{"compound": "wurtzite zinc monoxide", "system": "N_O-Cu_Zn associate, charge 0, spin 1, about C1 symmetry, nucleus: Zn with 3 O at 1.96 Å and 1 N at 2.06 Å, 3.16 Å from the atom with the most spin", "method": "DD-PBE0 on HSE06 geometries", "⁶⁷Zn quadrupolar coupling constant C_Q [MHz]": 16.2, "net spin within the atom's Voronoi cell [electrons]": 0.058}
{"compound": "vitreous Al2SiO5", "system": "reaction Si-O + HF → Si-F + H-O of one molecule with one Si-O bond, at one 1.7 Å bond picked as typical, with the attacked Si bonded to 4 O, and the leaving O to 2 Si and 1 Al at angles of 92° and 139° to the bond", "method": "rev-vdW-DF2 on r²SCAN+rVV10 geometries", "remark": "not checked against measurements; a learned potential made the glass; other bonds change too; the search is unsure in glasses with a metal; includes a lasting rearrangement of the glass", "energy of the unreacted molecule adjacent to the bond vs. the isolated molecule and guest-free glass [eV]": -0.29}
{"compound": "gas-phase reaction YCl3(PMe3) → YCl3 + PMe3", "method": "PBE0-D3(BJ)", "remark": "not checked against measurements", "bond strength as the dissociation enthalpy at T = 298 K [kJ/mol]": 146.5, "molar reaction entropy Δ_rS_m at 298 K and 1 bar [J/(mol K)]": 151}
{"compound": "bare Pt(111) surface relative to amorphous SiO2 with 4.1 OH nm⁻²", "system": "initial uptake of HfCl4 after the inhibitor aniline (100 Pa; a full layer wherever it stays), precursor at 10 Pa", "method": "transition-state theory on optB88-vdW//r²SCAN+rVV10 (no better than guessing on published processes)", "remark": "r2SCAN+rVV10 missed its lab check on sticking probabilities; first steps on ideal surfaces, not a film's selectivity; one patch of a glass that a learned potential made; the limits are for a further step that takes 1 s or no time; the slab has a lower form; this approach missed its lab check on selectivity", "lower limit of the common logarithm of the Pt(111)-to-SiO2 uptake-rate ratio at 250 °C": -3.1, "lower limit of the common logarithm of the Pt(111)-to-SiO2 uptake-rate ratio at 350 °C": -5.1, "maximum log10 ratio of uptake rates, Pt(111) over SiO2, at 250 °C (upper bound)": 0.0, "maximum log10 ratio of uptake rates, Pt(111) over SiO2, at 350 °C (upper bound)": 0.1}
{"compound": "Mo(NH3)Cl2* decomposition to Mo(NH3)Cl* + Cl* over Mo/N-terminated β-Mo2N(001)", "method": "harmonic transition-state theory on rev-vdW-DF2", "remark": "this method missed its lab check on barriers", "log10 of the forward rate constant in s⁻¹ at 200 °C": 8.4, "log10 of the forward rate constant in s⁻¹ at 300 °C": 9.2, "log10 of the forward rate constant in s⁻¹ at 400 °C": 9.8, "log10 k_b (s⁻¹ per site, unit coverages) at 300 °C": 11.4}
{"compound": "H-covered Ge(111) with one adatom bound to each topmost Ge", "system": "etch step (*Ge)3Ge(OH) + HF(g) → (*Ge)2GeF(OH) + *GeH (HF breaking the Ge-Ge back bond), 1.25 nm² cell", "method": "r²SCAN+rVV10", "remark": "this method missed its lab check on barriers", "energy barrier from the adsorbed reactants to the transition state [eV]": 2.12, "reverse barrier height [eV]": 1.28}
{"compound": "gas-phase dissociative electron attachment e⁻ + BF3(NCMe) → BF3⁻ + MeCN", "system": "NCMe: acetonitrile", "method": "B2GP-PLYP-D3(BJ)//ωB97X-D3(BJ)", "remark": "not checked against measurements", "thermochemical threshold E_th(0 K) [eV]": 0.89}
{"compound": "surface-bound SiH3SiH2SiH2 on (210)-oriented TiSi (silicon termination, axial lengths b < c < a)", "method": "rev-vdW-DF2", "remark": "an adsorbate has partly split", "nearest-neighbor distance from adsorbate Si to surface Si [Å]": 2.40, "closest Si(ads)–Ti(surf) contact [Å]": 2.67, "closest H(ads)–Ti(surf) contact [Å]": 1.88, "longest Si-H bond length in the adsorbate [Å]": 1.61, "maximum Si–Si bond distance in the adsorbate [Å]": 2.74}
{"compound": "ZnSe", "space_group": "F-43m", "system": "inclusion of four hexagonally stacked layers on (111), both faces together, repeated every 52 Å", "method": "HSE06 on r²SCAN geometries", "remark": "not checked against measurements", "theoretical bandgap of the fault-free crystal [eV]": 2.420}
{"compound": "hydroxylated m-HfO2(-111) with 2.3 terminal OH, 2.3 bridging OH and 2.3 H2O per nm²", "system": "surface O atom (bonded to 3 Hf; 2.2 Å below the surface's top heavy atom; one of 6 alike)", "method": "r²SCAN+rVV10", "d_min(O–Hf) [Å]": 2.05, "d_max(O–Hf) [Å]": 2.14}
{"compound": "In-Ga-Zn oxide (amorphous, 2:1:2 metal atomic ratio)", "system": "O atom (bonded to 2 In and 2 Ga at 1.95 to 2.31 Å), defect-free, quenched sample 1", "method": "r2SCAN", "remark": "such values missed their lab check; a learned potential made the glass; the sign means little, as η is near 1", "¹⁷O NMR quadrupolar coupling parameter C_Q [MHz]": 1.82, "asymmetry parameter η of the electric field gradient tensor": 0.94}
{"compound": "the transition state in the aqueous oxidation of the Si-H bond of Si(SiH3)3-H (a cluster model of silicon) by HOCl", "system": "3 further explicit waters, etchant at 1 mol/L, one-step oxidation; at this point: Si-O forms, H-O forms, Si-H breaks, O-Cl breaks and 2 H transfers", "method": "ωB97M-V/SMD//B3LYP-D4", "Wiberg bond order between the central Si and the leaving H": 0.59, "q_IAO(central Si) [e]": 0.02, "IAO charge q(H) of the leaving atom [e]": 0.04, "bond order (Wiberg) of the nascent Si–O bond": 0.11}
{"compound": "the gas-phase dissociative electron attachment e⁻ + Zr(SiH3)(OMe)3 → Zr(OMe)3 + SiH3⁻", "method": "PBE0-D3(BJ)//ωB97X-D3(BJ)", "remark": "not checked against measurements", "thermochemical threshold E_th(0 K) [eV]": 1.29}
{"compound": "H-covered Si(001)-2×1 with unrebonded SB steps", "system": "reaction SiH4(g) + H* → SiH3* + H2(g) (exchange with a surface group; the molecule's Si atom gives one of its own H atoms to the leaving group, and takes the surface's) at a surface Si atom at a step's edge, 4.73 nm² cell", "method": "rev-vdW-DF2//r²SCAN+rVV10", "remark": "not checked against measurements", "ΔE_ads before reaction (negative if bound) [eV]": -0.19, "reaction energy after desorption of the gaseous product, relative to the separated reactants [eV]": -0.04, "reaction energy ΔE, separated reactants → adsorbed products (before desorption) [eV]": -0.08, "ΔE_des of the gaseous product [eV]": 0.04}
{"compound": "amorphous SiO2 with 4.1 OH per 100 Å² of surface", "system": "isopropoxodimethylaluminium adsorbed on a full inhibitor layer of (dimethylamino)trimethylsilane (bound by SiMe3(NMe2) + H* → SiC3H9* + C2H7N; 2.8 per nm²), less one molecule per cell,, 1.45 nm² cell, gas at 10 Pa", "method": "transition-state theory on r²SCAN+rVV10", "remark": "not checked against measurements; one patch of a glass that a learned potential made; the slab has a lower form; with estimated vibrations", "log10 θ_eq of the intact molecule at 250 °C, neglecting reactions": -5.2}
{"compound": "gas-phase ion-pair formation e⁻ + ZnH(tBu) → ZnH⁻ + tBu⁺ + e⁻", "method": "r²SCAN-D4//ωB97X-D3(BJ)", "remark": "not checked against measurements", "thermochemical threshold E_th(0 K) [eV]": 8.30}
{"compound": "a-SiCN:H with 21 at.% H (modeled as Si46N32C26H28)", "system": "one Xe atom, at one cell's lowest site, centred 1.7 Å from the nearest atom of the undisturbed glass, closest contact Xe to H 2.56 Å", "method": "r²SCAN+rVV10", "remark": "not checked against measurements; the glass is a bond-switching model; bonds of the glass change; counted from a lower form of the glass", "ΔE_sol (free gas → dissolved state, negative if exothermic) [eV]": -0.20, "zero-point energy correction to the solution energy [eV]": 0.01}
{"compound": "gas-phase dissociative electron attachment e⁻ + TeH(SMe) → TeH + SMe⁻", "method": "CCSD(T)//ωB97X-D3(BJ)", "remark": "not checked against measurements", "thermochemical threshold E_th(0 K) [eV]": 0.22}
{"compound": "amorphous gallium zinc oxide with an atomic Ga:Zn ratio of 5:1", "system": "Ga atom (bonded to 4 O at 1.83 to 1.92 Å), defect-free, quenched sample 2", "method": "r2SCAN", "remark": "such values missed their lab check; a learned potential made the glass", "quadrupole interaction constant C_Q of the ⁷¹Ga nucleus [MHz]": -11.3, "asymmetry parameter η of the electric field gradient tensor": 0.23}
{"compound": "reaction Ir(CH2CHCH2)3(g) + 9/2 N2H4(g) → Ir(s) + 9 HCN(g) + 12 H2(g)", "method": "optB88-vdW//rev-vdW-DF2", "remark": "this method missed its lab check, putting depositions too far uphill", "ZPE-uncorrected reaction energy (electronic energies only) [eV]": 8.71, "reaction free energy ΔG(T = 200 °C, p_i = 1 bar for each gas) [eV]": -4.63, "reaction free energy ΔG(T = 300 °C, p_i = 1 bar for each gas) [eV]": -6.77, "reaction free energy ΔG(T = 400 °C, p_i = 1 bar for each gas) [eV]": -8.93}
{"compound": "second intermediate in the aqueous cleavage of the B-N bond of B(OH)2-NHB(NH2)2 (a cluster model of boron nitride) by OH⁻", "system": "3 further explicit waters, etchant at 1 mol/L, associative path; at this point: adduct", "method": "ωB97M-V/SMD//B3LYP-D4", "Wiberg bond order between the central B and the leaving N": 0.51, "q_IAO(central B) [e]": 0.87, "IAO charge q(N) of the leaving atom [e]": -0.75}
{"compound": "gaseous Al(CH3)F2", "method": "PBE0-D3(BJ)", "dipole moment (magnitude) [D]": 2.30, "HOMO energy (E_HOMO) [eV]": -9.34, "theoretical HOMO–LUMO energy gap [eV]": 8.42, "zero-point energy, E_ZPE [kJ/mol]": 106.7, "absolute entropy at 298 K and standard pressure [J/(mol K)]": 315}
{"compound": "gas-phase reaction HN(CH3)2 + SiF(OSiH3)3 → HF + Si(OSiH3)3(N(CH3)2)", "system": "second reactant: a molecular model of a fluoride; surface modeled: silica", "method": "r²SCAN-D4//ωB97X-D3(BJ)", "remark": "not checked against measurements", "molar reaction enthalpy Δ_rH at T = 298 K [kJ/mol]": 82.9}
{"compound": "CH3C(CH)NCH* → CH2C(CH)NCH* + H* on the Si-terminated CoSi2(111) surface", "method": "harmonic transition-state theory on r²SCAN+rVV10//rev-vdW-DF2", "remark": "the same calculation in rev-vdW-DF2 missed its lab check on barriers", "log10 of the forward rate constant in s⁻¹ at 200 °C": 4.9, "log10 of the forward rate constant in s⁻¹ at 300 °C": 6.2, "log10 of the forward rate constant in s⁻¹ at 400 °C": 7.2, "log10 k_b (s⁻¹ per site, unit coverages) at 300 °C": 8.0}